Simulation summary

Within RPBE-D3//r2SCAN+rVV10, BCl₃ adsorbed on amorphous SiO₂ with 2.1 OSiMe3 and 2.1 OH per nm² (coverage 0.69 per nm², reacted: split into BCH3Cl2 (with CH3 from the surface, unbound) and Cl (on Si), 1 B-Cl bond opened) (remark: not checked against measurements; one small patch, and a learned potential made the glass; the surface is metastable, as it has a lower form; other products may be lower) is found to have a reactive adsorption energy from the gas (negative if exothermic) of -0.90 eV.
Within r2SCAN+rVV10, C₂H₄ on a Si(100)-(2×1) slab whose dimer atoms each carry one Cl (coverage 0.85 per nm², reacted: 2 of its C on 1 Si, inserted into a surface bond, and in the surface 1 Si-Si bond opened) (remark: not checked against measurements; other products may be lower) is found to have a reactive adsorption energy from the gas (negative if exothermic) of -0.65 eV.